Calculated properties

β-Si$_3$N$_4$(0001) with 6.0 NH$_2$/nm² and 6.0 NH/nm², band of the wag of NH2 bonded to Hf and Si (the highest in wavenumber of 3 such; one mode per cell) at the reacting site after the step N-HfCl3* + N2H4 → N-HfCl2(NHNH2)* + HCl (earlier: HfCl4 binds at N-H and loses Cl as HCl), 1.5 nm² cell; rev-vdW-DF2 (remark: such values missed their lab check in r2SCAN+rVV10; the product may have lower forms); harm. freq.: 903 cm⁻¹
amorphous SiO2 with 4.1 OH per nm², band of the O-H stretch of hydrogen-bonded OH bonded to Si (the 3rd highest in wavenumber of 3 such; one mode per cell) at the reacting site after the step O-H* + SiMe3(OMe) → O-SiMe2(OMe)* + CH4, 1.5 nm² cell; GGA-PBEsol (remark: such values missed their lab check in r2SCAN+rVV10; one small patch, and a learned potential made the glass; the product may have lower forms); harm. freq.: 2847 cm⁻¹
amorphous InGaZnO$_4$ surface with 6.9 OH groups per nm², band of the O-H stretch of hydrogen-bonded OH bonded to Ga and In (the lower in wavenumber of 2 such; one mode per cell) at the reacting site before the step O-H* + O-SiH2(NEt2)* → (O)2SiH2* + HNEt2 (earlier: SiH2(NEt2)2 binds at O-H and loses NEt2 as HNEt2), 1.2 nm² cell; rev-vdW-DF2 (remark: such values missed their lab check in r2SCAN+rVV10; one small patch, and a learned potential made the glass); harm. freq.: 3100 cm⁻¹
bare Si(001)-2×1, band of the bend of OH bonded to Si (mixed with the Si-O stretch of OH bonded to Si; one mode per cell) at the reacting site after the step H2O(g) → OH* + H* (at the two atoms of one dimer (bare Si and bare Ge)), 2.4 nm² cell; r2SCAN+rVV10 (remark: the product may have lower forms); harm. freq.: 801 cm⁻¹; harmonic wavenumber after deuteration (H → D): 629 cm⁻¹